Simulation summary

We ran PBEsol on Co2 Ir3 Mo1 (C2/m, No. 12) and found that its lattice constant a is 8.682 Å, its lattice constant b is 2.677 Å, its lattice constant c is 7.448 Å, its density is 16.70 g/cm³, its mean distance to the nearest neighbour is 2.600 Å and its β of the conventional cell is 114.7 °.
When MgHgMn2Te4 (R3m) is calculated with MACE-MPA-0+D3(BJ) (machine-learned potential) (remark: not the ground state), the elastic constant C44 is 8.94 GPa, the Poisson's ratio (Hill average) is 0.366, the longitudinal speed of sound in a polycrystal is 3.203 km/s, the transverse speed of sound in a polycrystal is 1.470 km/s and the elastic Debye temperature is 154.0 K.
When C5H4As2O3Se2 (P-1, No. 2) (at 2 GPa) is calculated with LDA, the hole mass (harmonic mean over directions) is 2.171 m_e.
When La3 Pd4 Si4 (Immm, No. 71) is calculated with PBEsol, the volume is 19.8 Å³ per atom.
We ran HSE06 on BaAl2Ga2O7 (P63/m) and found that its volume is 12.2 Å³ per atom.
We ran HSE12s on Ba1 Ge2 La1 (Cmcm, No. 63) and found that its theoretical band gap is 0.00 eV.
When Hf1 O6 Pt1 Sr2 (C2/m, No. 12) (at 20 GPa) is calculated with HSE06, the mean electron effective mass is 0.46 electron masses.
When Ge2As2Te5 (P-3m1) (+1.5% uniaxial strain along [0001]) is calculated with PBEsol, the theoretical band gap is 0.34 eV.
When Ta2GaC MAX phase (P63/mmc) is calculated with r²SCAN, the density of states within about 0.2 eV of the Fermi level is 0.358 states/eV per atom.
We ran HSE06 on C1 Zr6 (P-31m, No. 162) (remark: without LO-TO splitting) and found that its highest zone-center phonon frequency is 563 cm⁻¹.
When Ge4 Zr3 (Cmcm, No. 63) is calculated with MACE-MPA-0 (machine-learned potential), the bulk modulus is 116 GPa.
When Ge2 Ir1 La1 Mg1 (I-4m2, No. 119) (+3.6% [001] uniaxial strain, lateral dimensions fixed) is calculated with HSE06, the theoretical band gap is 0.00 eV.